DFT results

Within PBEsol, PbNiC2O6 (R-3m, no. 166) (under an applied pressure of 2.5 GPa) is found to have a net magnetic moment of 0.2 μB per atom. Within vdW-DF-cx, Ni2Te (Cmcm, no. 63) (keeping the Ni2Se lattice) is found to have a calculated band gap of 0.0 eV.